Simulation summary

Formula & Symmetry & Case & Functional & Remark & Result & measured \\
\hline
BiK2Sn(100) surface & Pbcm & - & r2SCAN+rVV10 & - & work function 1.51 eV & - \\
Li2MnNaO4 & Pmn2_1 & - & r2SCAN+U & - & shear modulus 28 GPa; Young's modulus 73 GPa & - \\
Bi4As2S3 & P-3m1 & (0001) surface & r2SCAN+rVV10 & - & ionization energy 6.20 eV & - \\
HfO2 & Pca21 & - & DFT-HSE06 & - & theoretical least direct gap 6.33 eV & HfO2 (phase not stated): smallest direct gap 5.9 eV \\
CdAlSbTe & R3m & (11-20) surface & DFT-r2SCAN & - & ionization energy 5.29 eV & - \\
CaF5Lu & C2/c & - & DFT-r2SCAN & - & formation energy -4.22 eV/atom & - \\
MnRh & Pm-3m & - & DFT-r2SCAN & - & bulk modulus 174 GPa & - \\
Co4AlGe3 & R3 & - & DFT-r2SCAN & - & shear modulus 97 GPa; Young's modulus 246 GPa & - \\
IrNi2V & P4/mmm & - & DFT-r2SCAN & the magnetic order is undecided & largest atomic moment 0.50 μB; magnetisation 0.00 T; size of the spin polarisation at Fermi level 0.00 %; lead of parallel spins over the best other order -3 meV per magnetic atom & - \\
AuZnZr & P6_3/mmc & - & DFT-r2SCAN & - & density 10.69 g/cm³; energy above competing phases 54 meV/atom; cohesive energy 4.01 eV/atom; states at Fermi level 0.45 per eV per atom & - \\
LaBiOSe2 & P4/nmm & - & r2SCAN+D4 & - & density 6.93 g/cm³; energy above competing phases -5 meV/atom & - \\
AsBaCdH & P4/nmm & - & HSE06+D3 & - & net magnetic moment 0.00 μB/atom & - \\
O2ScY(01-12) surface & R-3m & - & DFT-r2SCAN & - & surface energy 0.91 J/m2 & - \\
layered antiperovskite Br3Li7O2 & - & - & DFT-r2SCAN & - & shear modulus 28 GPa; Young's modulus 68 GPa & - \\
Hf2NSn MAX phase & P6_3/mmc & - & DFT-r2SCAN & - & bulk modulus 161 GPa & - \\
ordered Ag2Sn0.25Ge0.75SeS2 & Cm & - & r2SCANh & - & formation energy -0.31 eV/atom & - \\
Be2Sn2AsP3 & C2 & (20-1) surface & r2SCAN+rVV10 & may be polar & surface energy 1.14 J/m2 & - \\
Bi2Pb4Te7(0001) surface & R-3m & - & r2SCAN+rVV10 & - & surface energy 0.15 J/m2 & - \\
Ga2Se2Te & I4_1md & - & DD-RSH-CAM & - & theoretical band gap by DD-RSH-CAM 2.79 eV & - \\
BaO6Ta4 & P4/mmm & - & DFT-HSE06 & - & density 11.15 g/cm³; energy above competing phases 32 meV/atom & - \\
Cr5W3 & Amm2 & - & DFT-PBEsol & - & mean energy of a set of vacancies 2.69 eV & - \\
ordered AgInTe0.5S1.5 & C2 & - & DFT-r2SCAN & - & formation energy -0.51 eV/atom & - \\
Cu15Hg8ReS8Si8Te24(101) surface & P1 & - & r2SCAN+rVV10 & - & surface energy 0.43 J/m2 & - \\
Hf4N6U & Cmcm & - & DFT-r2SCAN & - & formation energy -1.88 eV/atom & - \\